We ran DFT-r2SCAN on ZrCo2Ni in P4/mmm and found that its E_form is -0.2 eV atom⁻¹.
When Hf2V3Pt in R-3m, #166 is calculated with DFT-r2SCAN, the E_form is -0.5 eV atom⁻¹.
When Sb2O2Se in I4/mmm, #139 is calculated with DFT-r2SCAN, the E_form is -0.9 eV atom⁻¹.
We ran r2SCAN+rVV10 on La4CSeS2 in P2/m, #10 and found that its E_form is -1.9 eV atom⁻¹.
We ran DFT-r2SCAN on Cu3Ag in P-1, #2 and found that its E_form is 0.1 eV atom⁻¹.
We ran DFT-r2SCAN on PtCu4 in I4/m, #87 and found that its E_form is -0.1 eV atom⁻¹.
We ran DFT-r2SCAN on Y2Pd4Pt2B in P4/mmm, #123 and found that its E_form is -0.9 eV atom⁻¹.
We ran DFT-r2SCAN on Ba2ZrW2N6 in R-3m, #166 and found that its E_form is -1.1 eV atom⁻¹.
When TlPuHF6 in P1, #1 is calculated with DFT-r2SCAN, the E_form is -2.9 eV atom⁻¹.
When Sr2HIO6 in P1, #1 is calculated with DFT-r2SCAN, the E_form is -1.7 eV atom⁻¹.
When C12H10Cl2N2O2 in P-1 is calculated with r2SCAN+rVV10, the E_form is -0.1 eV atom⁻¹.
When Hf2Ni in C2/m, #12 is calculated with DFT-r2SCAN, the E_form is -0.3 eV atom⁻¹.
When Ba2CaNi3F12 in R-3m, #166 is calculated with r2SCAN+U, the E_form is -3.2 eV atom⁻¹.
When Ca2Rh2Sb in C2/c, #15 is calculated with DFT-r2SCAN, the E_form is -0.8 eV atom⁻¹.
When K2U2TiTe6 in C2/m, #12 is calculated with r2SCAN+rVV10, the E_form is -1.1 eV atom⁻¹.
When K2CeNpTe4 in P2/m, #10 is calculated with r2SCAN+rVV10, the E_form is -1.6 eV atom⁻¹.